Formula & System & Theory & Remark & Result \\
\hline
Rh/Ru/Rh trilayer of fcc Rh(111) and hcp Ru(0001), the Ru being 7 atomic planes thick & listed from the bottom up, strained by up to 0.4%, close-packed rows parallel, the two leads twinned & r2SCAN & an idealized interface & interplanar spacing across the interface between Ru and the upper Rh 2.16 Å; smallest Ru–Rh nearest-neighbour separation across the upper Ru/Rh interface 2.66 Å \\
bcc Mo(001) / Ni-terminated CsCl-type NiAl(001) junction & stacking from bottom to top, 4:5 coincidence cell, strain ≤ 0.8%, close-packed rows rotated by 27° from one crystal to the next & r2SCAN & an idealized interface & interface plane spacing, Mo (lower) / NiAl (upper) 1.54 Å; interfacial Mo-Al bond length (shortest), lower Mo and upper NiAl 2.92 Å; interfacial Mo-Ni bond length (shortest), lower Mo and upper NiAl 2.29 Å \\
hcp Ru(0001) / 6 atomic planes of O-terminated rutile RuO2(100) / hcp Ru(0001) junction & bottom-up, matched 12:5:12 in-plane cells, ≤ 3% lattice strain, aligned close-packed directions & r2SCAN & an idealized interface; a layer is distorted or partly rebuilt & interlayer spacing between the RuO$_{2}$ and the upper Ru 1.60 Å; shortest O–Ru interatomic distance at the upper Ru/RuO$_{2}$ interface 2.03 Å; shortest Ru-Ru distance (between the RuO2 and the upper Ru) 2.52 Å \\
fcc Rh(111) / one sheet of 2H-MoS2 / fcc Rh(111) junction & listed from the bottom up, matched at 4:3:4 surface cells, strained by up to 1.3%, each crystal's close-packed rows turned from the last one's by 30° then 30°, the two leads twinned, taking the sheet's zigzag rows & r2SCAN+rVV10 & an idealized interface & interlayer spacing (between the lower Rh and the 2H-MoS2) 2.21 Å; shortest Rh-S distance (between the lower Rh and the 2H-MoS2) 2.32 Å; shortest Rh-Mo distance (between the lower Rh and the 2H-MoS2) 3.79 Å \\
fcc Cu(111) / Sc-terminated CrB-type ScSi(010) junction & stacking from bottom to top, 16:6 coincidence cell, strain ≤ 0.9%, close-packed rows rotated by 5° from one crystal to the next & r2SCAN & an idealized interface & interface plane spacing, Cu (lower) / ScSi (upper) 2.18 Å; interfacial Cu-Si bond length (shortest), lower Cu and upper ScSi 2.38 Å; interfacial Cu-Sc bond length (shortest), lower Cu and upper ScSi 2.50 Å \\
bcc W(110) / 4 atomic planes of bcc Ta(110) / fcc Cu(111) junction & bottom/middle/top, surface cell ratio 7:7:9, ε$_{max}$ = 3.8%, in-plane rotation of close-packed rows between adjacent crystals 0° (lower interface), 6° (upper interface) & r2SCAN & an idealized interface & interfacial separation between Ta and the underlying W 2.30 Å; smallest nearest-neighbour W–Ta separation between the lower tungsten crystal and the tantalum 2.80 Å \\
CsCl-type RuAl(110) / 4 atomic planes of hcp Ti(0001) / CsCl-type RuAl(110) junction & bottom/middle/top, surface cell ratio 6:10:6, ε$_{max}$ = 1.1%, in-plane rotation of close-packed rows between adjacent crystals 19° (lower interface), 19° (upper interface) & r2SCAN & an idealized interface & interlayer spacing (between the lower RuAl and the Ti) 2.27 Å; shortest Al–Ti bond length across the RuAl(bottom)/Ti interface 2.63 Å; shortest Ru–Ti bond length across the RuAl(bottom)/Ti interface 2.32 Å \\
the fcc Rh(111) / 7 atomic planes of N-terminated WC-type TaN(0001) / fcc Rh(111) junction & listed from the bottom up, matched at 16:13:16 surface cells, strained by up to 1%, each crystal's close-packed rows turned from the last one's by 14° then 14°, the two leads twinned & r2SCAN & an idealized interface & d between underlying rhodium and TaN 1.81 Å; nearest-neighbor Rh-N distance (shortest) across the lower TaN/Rh interface 1.97 Å; nearest-neighbor Rh-Ta distance (shortest) across the lower TaN/Rh interface 2.97 Å \\